Simulation summary

Calculations on a NiAl bicrystal (CsCl structure type) with Al atoms replaced by Co at its Σ9 (221)[1$\bar{1}$0] symmetric tilt boundary (segregant areal density 4.06 nm^-2) with r2SCAN meta-GGA (remark: a lower structure may exist) yield a smallest distance between an cobalt atom and any nickel atom of 2.30 Å, a smallest distance between an cobalt atom and any aluminum atom of 2.47 Å, a Bader charge on the cobalt solute of -0.20 e, a change in grain boundary normal expansion with respect to the clean boundary of -0.12 Å and a Co dopant magnetic moment of 1.87 μB.